Computed values

crystal, space group, case, method, remark, result
B₄C, Cm, nickel interstitial, DD-RSH-CAM, a lower state may be missing; this method missed its lab check on levels, "PL FWHM (300 K, hole capture, initial charge 0) 0.41 eV"
the gas-phase protolysis MoO2Cl2 + CH3OH → MoO2(CH3O)Cl + HCl, -, -, ωB97M-V//ωB97X-D3(BJ), -, Eckart tunneling coefficient of the highest-lying transition state at 100 °C 1.4; Eckart tunneling coefficient of the highest-lying transition state at 200 °C 1.2; Eckart tunneling coefficient of the highest-lying transition state at 300 °C 1.2; Eckart tunneling coefficient of the highest-lying transition state at 400 °C 1.1
Si cluster model SiH₂(SiH₃)-H undergoing Si-H oxidation by H₂O₂ in water, -, "concerted oxidation with 3 additional explicit waters, etchant concentration 1 mol L⁻¹", PBE0-D3(BJ)/SMD//B3LYP-D4, this method missed its lab check; the change with temperature is unreliable, log10(k_Eyring/s⁻¹) per bond at 80 °C with 1 mol/L etchant -8.0
CH₂OH* dissociation to CH₂* + OH* on Mo₃Si(110)-Si, -, -, optB88-vdW//rev-vdW-DF2, not checked against measurements, "surface reaction energy ΔE, each adsorbate in its own cell -0.81 eV"